First-principles data

When Co5Mg2B4 (Fmmm) is calculated with r2SCAN, the mean Bader charge (Mg) is 1.66 e, the mean Bader charge (Co) is -0.31 e and the mean Bader charge (B) is -0.44 e.
We ran r2SCAN on BiRh8Y3 (R3m) and found that its mean Bader charge (Y) is 1.69 e, its mean Bader charge (Rh) is -0.67 e and its mean Bader charge (Bi) is 0.30 e.
When V2CoPt2 (C2/m) is calculated with r2SCAN, the mean Bader charge (V) is 1.17 e, the mean Bader charge (Co) is 0.01 e and the mean Bader charge (Pt) is -1.17 e.
When HfY2O5 (Pnma) is calculated with r2SCAN, the mean Bader charge (Y) is 2.25 e, the mean Bader charge (Hf) is 2.68 e and the mean Bader charge (O) is -1.44 e.
When Al3PtPd2 (P4/mmm) is calculated with r2SCAN, the mean Bader charge (Pd) is -1.76 e, the mean Bader charge (Pt) is -2.29 e and the mean Bader charge (Al) is 1.94 e.
We ran r²SCAN+rVV10 on Y2SmRb3S6 (C2/m) and found that its mean Bader charge (Rb) is 0.80 e, its mean Bader charge (Sm) is 1.96 e, its mean Bader charge (Y) is 2.04 e and its mean Bader charge (S) is -1.41 e.
We ran r2SCAN on SrMg2Pd (Cmcm) and found that its mean Bader charge (Sr) is 1.26 e, its mean Bader charge (Mg) is 0.94 e and its mean Bader charge (Pd) is -3.14 e.
When CeLi2O3 (Cmmm) is calculated with r2SCAN, the mean Bader charge (Li) is 0.90 e, the mean Bader charge (Ce) is 2.31 e and the mean Bader charge (O) is -1.37 e.